DFT-r2SCAN run on KHTeOF4 in P21 finished: energy harvesting figure of merit in the optimum orientation = 1.1 GPa
r2SCAN and PBEsol+U run on BaFe2S3 in Pm finished: energy harvesting figure of merit in the optimum orientation = 0 GPa
r2SCAN+rVV10 and r2SCAN run on Ag₂In₂Se₃S in C2 finished: energy harvesting figure of merit in the optimum orientation = 1.9 GPa
DFT-r2SCAN run on LaNb₃O₉ in C2 finished: energy harvesting figure of merit in the optimum orientation = 55.9 GPa
DFT-r2SCAN run on Ag2B2SeS3 in C2 finished: energy harvesting figure of merit in the optimum orientation = 2.0 GPa
DFT-r2SCAN run on NdP₃O₉ in C222₁ finished: energy harvesting figure of merit in the optimum orientation = 0.27 GPa
r2SCAN+rVV10 and r2SCAN run on PO₂F in P2₁2₁2₁ finished: energy harvesting figure of merit in the optimum orientation = 0.59 GPa
r2SCAN+U and HSE06 run on BaMnO3 in P63cm finished: energy harvesting figure of merit in the optimum orientation = 0.25 GPa